Computed values

* Sc3Al (P63/mmc): r2SCAN volume 22 Å^3/atom
* MgNi2Si2 (I4/mmm): r2SCAN bulk modulus B_0 132 GPa
* CaCuBi (P63/mmc), compare: mixture: RPBE volume calculated with the RPBE functional 26.54 Å^3/atom, RPBE enthalpy of formation ΔH_f at 0 K -0.469 eV/atom
* MgBeSi2P4 (I-4): HSE06 calculated band gap 2.0 eV
* Li2FeF5 (C2/c): r2SCAN+U highest magnetic moment on any atom 4.06 Bohr magnetons, saturation magnetisation μ_0M_s 0.00 T, FM stabilisation energy against the most favourable competing order -18 meV per magnetic atom
* ScInTe3 (Cmc21): AMSET (on r2SCAN's bands) electron mobility (μ_e) of the cell's absorber 63.9 cm2/V·s, hole mobility μ_p in the solar cell 108.4 cm2/V·s
* Ag3ZrTe4 (P-43m): r2SCAN+rVV10 (remark: the crystal is unstable) energy release (−ΔE) on reactive uptake of O2 12.30 eV per molecule
* HfVGe (I4/mmm): r2SCAN G-modulus 88 GPa, Young's modulus 219 GPa